| Crystal | Symmetry | Case | Theory | Result | expt. |
|---|---|---|---|---|---|
| AlPO4 | I-4, no. 82 | biaxially strained by -1.5% in the (001) plane | DFT-HSE06 | calculated max. energy gap near EF 7.637 eV; calculated energy separation between the highest filled and lowest empty states 7.637 eV | unstrained AlPO4 (phase not stated): optical gap = 8.1 eV |
| ilmenite-type NiTiO3 | - | - | DFT-PBEsol | unit cell dimension a 5.006 angstrom; lattice parameter c 13.56 angstrom; volumetric mass density 5.234 g/cm^3; mean nearest-neighbor separation 1.904 angstrom; minimum nearest-neighbour distance 1.876 angstrom | a = 5.031, c = 13.788 Å (ilmenite, 298 K), density = 5 g/cm³ (hexagonal, 298 K) |